First-principles data

| compound | case | theory | remark | min. Sn-Se bond length (Sn CN 5) [angstrom] | maximum Sn–Se bond length for Sn with coordination number 5 [angstrom] |
|---|---|---|---|---|---|
| two-dimensional SnSe monolayer with the SnS-type lattice | at -1% biaxial strain, uniform polarization reversal at fixed lattice, at the transition state | r2SCAN+rVV10 | not checked against measurements | 2.68 | 3.20 |